{"compound": "Be₂HgTe₃", "space_group": "I4̄m2", "system": "H interstitial", "method": "r2SCAN+rVV10, against HSE06's band edges", "defect's donor level, below the conduction-band bottom [eV]": 1.44, "defect's acceptor level, above the valence-band top [eV]": 0.49, "defect's deepest level, from the nearer band edge [eV]": 0.49, "formation energy of interstitial H⁺ at the valence-band top [eV]": 1.38}
{"compound": "cubic double perovskite TaAlSr₂O₆", "system": "Cu interstitial", "method": "r2SCAN, against HSE06's band edges", "defect's donor level, below the conduction-band bottom [eV]": 0.48, "defect's acceptor level, above the valence-band top [eV]": 4.72, "defect's deepest level, from the nearer band edge [eV]": 2.25}
{"compound": "Al₃Ga₈Ca₁₂Si₁₂AsN₃₆", "space_group": "P1", "system": "B atom occupying a Si lattice site", "method": "r2SCAN, against HSE06's band edges", "defect's donor level, below the conduction-band bottom [eV]": 1.55, "defect's deepest level, from the nearer band edge [eV]": 1.55, "defect's acceptor level, above the valence-band top [eV]": 2.01}
{"compound": "NaBC", "space_group": "P6̄m2", "system": "H interstitial", "method": "r2SCAN, against HSE06's band edges", "defect's donor level, below the conduction-band bottom [eV]": 0.38, "defect's acceptor level, above the valence-band top [eV]": 0.68, "defect's deepest level, from the nearer band edge [eV]": 0.38, "formation energy of interstitial H⁺ at the valence-band top [eV]": 1.59}
{"compound": "BaCdSiTe4", "space_group": "Ama2", "system": "Cd vacancy", "method": "r2SCAN+rVV10, against HSE06's band edges", "defect's donor level, below the conduction-band bottom [eV]": 1.07}
{"compound": "rock-salt MgSe", "space_group": "Fm3̄m", "system": "H interstitial", "method": "r2SCAN+rVV10, against HSE06's band edges", "defect's donor level, below the conduction-band bottom [eV]": 0.74, "defect's deepest level, from the nearer band edge [eV]": 0.74, "formation energy of interstitial H⁺ at the valence-band top [eV]": 0.71}
{"compound": "HfSnSe3", "space_group": "Pnma", "system": "interstitial H", "method": "r2SCAN+rVV10, against HSE06's band edges", "defect's donor level, below the conduction-band bottom [eV]": 0.53, "defect's acceptor level, above the valence-band top [eV]": 0.81, "defect's deepest level, from the nearer band edge [eV]": 0.53, "formation energy of interstitial H⁺ at the valence-band top [eV]": 0.86}
{"compound": "ordered CdSe₀.₇₅S₀.₂₅", "space_group": "P4̄3m", "system": "Cl atom occupying a S lattice site", "method": "a hydrogen-like model (on r2SCAN's band mass)", "remark": "a hydrogen-like estimate", "defect's donor level, below the conduction-band bottom [eV]": 0.02, "defect's deepest level, from the nearer band edge [eV]": 0.02}
{"compound": "GaCu₂BTe₄", "space_group": "I4̄", "system": "H interstitial", "method": "r2SCAN+rVV10, against HSE06's band edges", "defect's donor level, below the conduction-band bottom [eV]": 1.49, "defect's acceptor level, above the valence-band top [eV]": 0.05, "defect's deepest level, from the nearer band edge [eV]": 0.05, "formation energy of interstitial H⁺ at the valence-band top [eV]": 1.54}
{"compound": "Zn₂GeO₄", "space_group": "R3̄", "system": "H interstitial", "method": "a hydrogen-like model (on r2SCAN's band mass)", "remark": "a hydrogen-like estimate", "defect's donor level, below the conduction-band bottom [eV]": 0.07, "defect's deepest level, from the nearer band edge [eV]": 0.07}
{"compound": "ZnBe3Te4", "space_group": "P-43m", "system": "interstitial H", "method": "r2SCAN, against HSE06's band edges", "defect's donor level, below the conduction-band bottom [eV]": 1.94, "defect's deepest level, from the nearer band edge [eV]": 0.78, "defect's acceptor level, above the valence-band top [eV]": 0.78, "formation energy of interstitial H⁺ at the valence-band top [eV]": 1.48}
{"compound": "Al₂CS", "space_group": "Pna2₁", "system": "B atom occupying a C lattice site", "method": "r2SCAN+rVV10, against HSE06's band edges", "defect's donor level, below the conduction-band bottom [eV]": 2.91, "dopant acceptor level above the valence-band top [eV]": 1.65, "defect's deepest level, from the nearer band edge [eV]": 1.65}
{"compound": "chalcopyrite ZnGeAs₂", "system": "H interstitial", "method": "r2SCAN, against HSE06's band edges", "defect's donor level, below the conduction-band bottom [eV]": 0.26, "defect's acceptor level, above the valence-band top [eV]": 0.78, "defect's deepest level, from the nearer band edge [eV]": 0.26, "formation energy of interstitial H⁺ at the valence-band top [eV]": 1.28}
{"compound": "ZrPtBa₃Se₃S₃", "space_group": "Cc", "system": "K atom occupying a Ba lattice site", "method": "r2SCAN, against HSE06's band edges", "defect's donor level, below the conduction-band bottom [eV]": 1.96, "defect's acceptor level, above the valence-band top [eV]": 0.42, "defect's deepest level, from the nearer band edge [eV]": 0.42, "peak energy of the acceptor's emission [eV]": 1.55, "defect's classical barrier to capture [eV]": 1.43}
{"compound": "Zr₃HfCa₄S₁₂", "space_group": "R3", "system": "Na atom occupying a Ca lattice site", "method": "r2SCAN, against HSE06's band edges", "defect's donor level, below the conduction-band bottom [eV]": 2.40, "defect's acceptor level, above the valence-band top [eV]": 0.59, "defect's deepest level, from the nearer band edge [eV]": 0.59}
{"compound": "monoclinic TaLaO₄", "system": "O vacancy", "method": "r2SCAN, against HSE06's band edges", "defect's donor level, below the conduction-band bottom [eV]": 0.70, "defect's deepest level, from the nearer band edge [eV]": 1.09}